DFT results

A neutral Sb vacancy (V_Sb) in Al4As3Sb (space group I212121) (32-atom supercell, elemental reference states) was studied in r²SCAN+D4, where its defect formation energy equals 3.74 eV.
Zn3MgCd4S2Te6 (space group Cm) was studied in PET-OMat-S (machine-learned potential), where its bulk modulus B0 equals 40 GPa.
A S dopant on an O site (S_O) (site 2 of 4) in Bi3IrO7 (space group Cmcm) (site fraction 1/28) was studied in BEEF-vdW, where its ΔE_sub equals 1.92 eV.
Within r²SCAN+SOC, an As dopant on a Ge site (As_Ge) in HfGe (space group Fm-3m) (site fraction 1/16) (remark: doubtful: it includes the strain energy of another functional's geometry) is found to have a ΔE_sub of -0.98 eV.
A (101)-cut slab of Ga2Co4Mn2C (about 8 Å thick, orientation given in the ordered crystal's axes, with rhodium in place of the outermost cobalt) was studied in r2SCAN meta-GGA, where its magnetization M equals 1.06 μB per atom.
Within rVV10, a Co dopant on a vanadium site (Co_V) in VTiCl6 (space group C2/m) (site fraction 1/4) (remark: doubtful: the moment doesn't fit the electron count, so bands are partly filled on this k-mesh) is found to have a M_tot per cell of 0.525 μB and a maximum atom-resolved spin moment of 2.101 μB.
The (010) surface of NiAu5Cu6 (space group Cmmm) (17.5 Å film) was studied in r2SCAN meta-GGA, where its work function equals 4.89 eV.
the Mg3N2(11-20) surface (space group R-3c) (slab thickness = 8.1 Å) was studied in PBEsol+D3(BJ), where its VBM depth below vacuum equals 3.01 eV.
A Lu dopant on a Ti site (Lu_Ti) in Cr2Ti (space group Fd-3m) (site fraction 1/8) was studied in GGA-PBEsol, where its ΔE_sub equals 1.50 eV.
Within r²SCAN+D3(BJ), a Li dopant on a Mg site (Li_Mg) in VMgI4 (space group R-3m) (site fraction 1/4) (remark: doubtful: the moment doesn't fit the electron count, so bands are partly filled on this k-mesh) is found to have a M_tot per cell of 11.15 μB and a maximum atom-resolved spin moment of 2.731 μB.
Within GGA-PBEsol, Cr2CaSrO8 (space group C2/m) is found to have a cell volume per atom of 14.3 Å³/atom.
A Na dopant on a Zn site (Na_Zn) in ilmenite-type TiZnO3 (site fraction 1/8) was studied in r2SCAN meta-GGA, where its a equals 5.083 angstrom, its length of lattice vector c equals 13.95 angstrom, its mean dopant-site bond length (CN = 6) equals 2.252 angstrom and its lattice volume change on a per-atom basis equals 1.029 %.